[r2SCAN meta-GGA] non-crystalline InGaZnO₄, In atom (bonded to 5 O; 3.68 Å from the defect) at interstitial H (charge +1; as a hydroxyl; nearest metals Zn at 2.5 Å, Zn at 2.5 Å, In at 2.6 Å, In at 2.8 Å and In at 3.1 Å) (remark: not checked against measurements; a learned potential made the glass; includes a lasting rearrangement of the glass; without the cell's charged background, about 0.2 eV higher per unit of positive charge; with the core hole its sign may differ): initial-state In 1s binding energy relative to the average for indium in the defect-free film = 0.63 eV, initial-state In 1s core-level binding energy shift relative to the same atom in the defect-free structure = 0.16 eV